r²SCAN run on orthorhombic Nb5B6 (space group Cmmm), dilute Sn dopant finished: E_sol(Sn) = 3.65 eV, Sn solution enthalpy at saturation = 3.65 eV, Sn impurity relaxation volume Ω_rel = 2.4 Å3
r²SCAN run on cubic Co10GaB3 (space group Fm-3m), dilute Sn dopant finished: E_sol(Sn) = 0.26 eV, Sn solution enthalpy at saturation = 0.26 eV, Sn impurity relaxation volume Ω_rel = 4.6 Å3
r²SCAN run on TiNb5C6 (space group C2/m), dilute Sn solute finished: E_sol(Sn) = 4.21 eV, Sn solution enthalpy at saturation = 4.21 eV, Sn impurity relaxation volume Ω_rel = 3.8 Å3
r²SCAN run on CrB-type YGe (space group Cmcm), dilute Sn dopant finished: E_sol(Sn) = -0.25 eV, Sn solution enthalpy at saturation = 0.23 eV, Sn impurity relaxation volume Ω_rel = 9.5 Å3
r²SCAN run on orthorhombic FeAlSi2 (space group Cmcm), dilute Sn dopant finished: E_sol(Sn) = 1.61 eV, Sn solution enthalpy at saturation = 1.61 eV, Sn impurity relaxation volume Ω_rel = 7.7 Å3